Computed values

rhombohedral Na₄InRh₃Se₈ in #166 by DFT-PBEsol => aggregate shear-wave velocity VS 2.195 km/s, Debye temperature (elastic) 263.8 K
orthorhombic NbPtSi(010) surface in #62, thickness t = 5.7 Å by DFT-PBEsol => surface energy σ 2.60 J/m^2
ZrWMoN2 in Cc, (010) surface, 10.4 Å film by DFT (r2SCAN) => surface energy σ 2.49 J/m^2
Y6AsSe5 in C2/m by DFT (r2SCAN) => DOS within ~0.4 eV of EF 0.420 states/eV per atom
trigonal CdHgZnSe₃ in #156, Li_Zn center (site 1 of 2), site fraction 1/6 by DFT (r2SCAN) => a-axis length 4.237 Å, cell length c 20.85 Å, mean dopant-site bond length (CN = 4) 2.601 Å, relative change in volume per atom -0.169 %
monoclinic ordered Si₀.₅Ge₂.₅C₂ in #8 by DFT (LDA) => V/N 13.1 Å^3/atom
Chevrel-phase Mo₃Se₄, I_Se center (3-fold site), site fraction 1/16 by DFT (r2SCAN) => substitution energy E_sub 0.02 eV
monoclinic Ti₄W in #11 by DFT (r2SCAN) => DOS within ~0.2 eV of EF 1.232 states/eV per atom
Pd3PtGe2 in C2/c by DFT-PBEsol (remark: doubtful: it relaxed to a cell whose proportions differ from the given one's by over 8%; without LO-TO splitting) => highest optical phonon frequency at Γ 278 cm^-1
hexagonal CaVB₄(112̄0) surface in #191, thickness t = 4.5 Å by PET-MAD-S 1.6 (machine-learned potential) => surface energy σ 2.38 J/m^2
monoclinic BeTlCl₃(110) surface in #12, thickness t = 20.4 Å by r²SCAN+rVV10 => theoretical minimum direct band gap 4.480 eV
hexagonal ordered GaTe₀.₂₅Se₀.₇₅ in #186, Ge_Ga center (site 1 of 4), with 4.17% germanium by rev-vdW-DF2 (remark: doubtful) => M_tot per cell 0.249 μ_B, largest local magnetic moment (spin contribution) 0.037 μ_B
Cs2AgGaCl6 in Fm-3m, (110) surface, 7.2 Å film by hybrid DFT (HSE06) => ionization energy 7.39 eV
trigonal AlGeO₃(101̄0) surface in #162, thickness t = 16.8 Å by hybrid DFT (HSE06) => theoretical minimum direct band gap 4.704 eV
monoclinic Au₃Ag₂Zn₂(001) surface in #12, thickness t = 18.9 Å by HISS => electron work function 4.55 eV
NaYTl2Cl6 in R-3, (11-20) surface, 3.8 Å film by hybrid DFT (HSE06) => theoretical minimum direct band gap 4.046 eV
MgZnTe2, (110) film, about 11 Å thick by HISS => theoretical Eg 3.08 eV
HfWTi2C4 in R-3m, P substituting for C (next to 3 Hf and 3 Ti), 1 in 16 by HISS (remark: doubtful: the cells may differ in a second way, such as a distortion that only some of them made, so their differences needn't come from the stated change) => DOS within ~0.4 eV of EF 0.141 states/eV per atom
monoclinic Ba₃IrO₆ in #12 by DFT-PBEsol (remark: not the ground state) => DOS within ~0.2 eV of EF 0.330 states/eV per atom, spin polarization P close to the Fermi level 73.76 %, largest local magnetic moment (spin contribution) 1.255 μ_B
tetragonal AgAl in #129 by DFT-PBEsol => theoretical Eg 0.00 eV
cubic CoS₂(001) surface in #205, thickness t = 10.8 Å by DFT-PBEsol => surface energy σ 0.52 J/m^2
tetragonal Cs₅AgO₂Te in #123, Te_Ag (q = 0) center, 36-atom supercell, elemental reference states by hybrid DFT (HSE06) (remark: doubtful: it includes the strain energy of another functional's geometry) => E_form -0.66 eV
trigonal GaAl₃P₃As(112̄0) surface in #156, thickness t = 7.8 Å by DFT-PBEsol => ionization energy 5.71 eV
V2Co2Au in P4/mbm, neutral Co-on-V antisite, 30-atom cell, from the pure elements by DFT-PBEsol => E_form 0.90 eV
B2 VRu, Pb_V center, site fraction 1/16 by MS-PBEl => DOS within ~0.4 eV of EF 1.327 states/eV per atom
hexagonal Ti₆CuTe₂ in #189 by HISS => theoretical Eg 0.00 eV
hexagonal Au₂InBi in #187 by vdW-DF-cx => DOS within ~0.4 eV of EF 0.387 states/eV per atom
orthorhombic MgCd₂CuO₄ in #65 by hybrid DFT (HSE06) => net magnetization 0.12 Bohr magnetons per atom
Rh8Al in I4/mmm, (110) surface, 22.7 Å film by hybrid DFT (HSE06) => theoretical Eg 0.00 eV
monoclinic SnGe₂Se₆ in #15 by DFT-PBEsol => electron effective mass m* 0.21 mₑ
wurtzite-derived Mg₂PN₃, Nb_Mg center, site fraction 1/12 by r²SCAN+rVV10 => M_tot per cell 3 μ_B, largest local magnetic moment (spin contribution) 1.411 μ_B
tetragonal LaAu₂Zn₂ in #139 by r²SCAN+SOC => DOS within ~0.4 eV of EF 0.528 states/eV per atom